Simulation summary

intermetallic HfPd3In2 (Cmmm, #65) / r2SCAN / cell volume per atom 17.8 A^3/atom
Gd2YNi3Al3 (Amm2) / r2SCAN / cell volume per atom 18.2 A^3/atom